Computed values

* N on O's site in amorphous In-Ga-Zn oxide (In:Ga:Zn = 3:1:1), at an O site originally bonded to Ga at 2.00 Å, In at 2.19 Å, In at 2.32 Å, In at 2.34 Å: r2SCAN (remark: a learned potential made the glass; not checked against measurements, and a related check on crystals missed; the RPA puts such levels lower in energy; one site in one model) (+/-) transition level below the conduction band 0.68 eV